| Compound | System | Functional | Remark | Result |
|---|---|---|---|---|
| bare Ru(0001) | reaction Rh(acac)3 → Rh(acac)2* + acac* (Rh(acac)3 = tris(acetylacetonato)rhodium) at a full inhibitor layer of aniline (bound by aniline → C6H6N* + ½ H2; 1.9 per nm²), 1.57 nm² cell, gas at 10 Pa | transition-state theory on r2SCAN+rVV10 | not checked against measurements; with estimated vibrations | log10 of the net rate per site in s⁻¹ at 150 °C, ignoring competing reactions -18.1; log10 of the net rate per site in s⁻¹ at 250 °C, ignoring competing reactions -15.8; log10 of the net rate per site in s⁻¹ at 350 °C, ignoring competing reactions -14.4 |
| amorphous SiO$_2$ with 4.1×10¹⁴ OH/cm² | reaction [C8H17O3P]H* + MoCl5 → [C8H17O3P]MoCl4* + HCl at a full inhibitor layer of octylphosphonic acid (bound by OctPO3H2 + OH* → PC8H18O3* + H2O; 4.1 per nm²), 1.45 nm² cell, gas at 10 Pa | transition-state theory on rev-vdW-DF2//r2SCAN+rVV10 | not checked against measurements; a higher saddle may lie on the way; no saddle was found; one patch of a glass that a learned potential made; the products lie above the transition state; the slab has a lower form; with estimated vibrations | log10 of the reaction probability per surface collision at 400 °C -13.2 |
| W(110) with a (2×1) array of threefold-coordinated O adatoms at a coverage of 0.5 ML | full inhibitor layer of butanethiol (bound by BuSH → C4H9S* + ½ H2), 1.70 nm² cell, 5.3 molecules per nm² | r2SCAN+rVV10 | this method missed its lab check on layers' densities and losses | average ΔE of reaction per molecule -1.84 eV |
| amorphous HfO$_2$ with 6.7×10¹⁴ OH/cm² | reaction [C6H6N]* + Hf(OiPr)4 → OiPr* + [C6H6N]Hf(OiPr)3 (Hf(OiPr)4 = tetraisopropoxohafnium) at a full inhibitor layer of aniline (bound by aniline + OH* → C6H6N* + H2O; 4.2 per nm²), less one molecule per cell,, 1.19 nm² cell | rev-vdW-DF2//r2SCAN+rVV10 | not checked against measurements; crowded by its periodic images; from a constrained structure, not a true saddle; one patch of a glass that a learned potential made | barrier height measured from the adsorbed state 0.77 eV |
| TiN(111), with a full layer of O in the places of the next N, and H on one O in three | reaction CoCp(CO)2 → Co(C5H5)(CO)* + CO (CoCp(CO)2 = dicarbonyl(cyclopentadienyl)cobalt), 0.93 nm² cell | optB88-vdW//r2SCAN+rVV10 | not checked against measurements | ΔE, separated reactants → separated products 0.99 eV |
| bare Mo(110) | bis(cyclopentadienyl)dihydridomolybdenum adsorbed on a full inhibitor layer of acetic acid (bound by AcOH → C2H3O* + O* + ½ H2; 3.9 per nm²), 1.54 nm² cell, gas at 10 Pa | transition-state theory on r2SCAN+rVV10 | not checked against measurements; with estimated vibrations | log10 of the equilibrium site occupancy (fraction of sites) by the intact molecule at 250 °C, neglecting reactions -5.8 |
| bare Cu(111) | dicarbonyl(cyclopentadienyl)cobalt adsorbed, 0.88 nm² cell | transition-state theory on rev-vdW-DF2//r2SCAN+rVV10 | this method missed its lab check on desorption; a structure isn't fully relaxed | molecular desorption activation energy from the local Arrhenius slope at 250 °C 0.84 eV; log10 of the rate coefficient for molecular desorption in s⁻¹ at 150 °C 7.6; log10 of the rate coefficient for molecular desorption in s⁻¹ at 250 °C 9.6; log10 of the rate coefficient for molecular desorption in s⁻¹ at 350 °C 10.9; log10 of the rate coefficient for molecular desorption in s⁻¹ at 450 °C 11.8 |
| H/Si$_{0.5}$Ge$_{0.5}$(100)-(2×1) (two H per dimer, one on each atom) | reaction Ge-H* + MoCl5 → Ge-MoCl4* + HCl, 1.22 nm² cell | HSE06-D3(BJ)//r2SCAN+rVV10 with a CCSD(T) cluster correction | not checked against measurements; one random arrangement of the alloy | ΔE, separated reactants → adsorbed products -1.15 eV; ΔE, separated reactants → separated products -1.04 eV; by-product desorption energy 0.10 eV |
| amorphous WO$_3$ with 4.1 OH/nm² (native-oxide model for W) after O-H* + MoOCl$_4$ → O-MoOCl$_3$* + HCl | H2 adsorbed, 1.46 nm² cell, gas at 10 Pa | transition-state theory on r2SCAN+rVV10 | not checked against measurements; one patch of a glass that a learned potential made; the precursor's own reaction is doubtful; the reference surface relaxed to a lower form | log10 of the equilibrium site occupancy (fraction of sites) by the intact molecule at 250 °C, neglecting reactions -7.6 |